compound  symmetry  system  theory  ΔE_NH3* (RPBE) [eV]
TiRuO4  Cmmm  (100) surface  RPBE  -0.64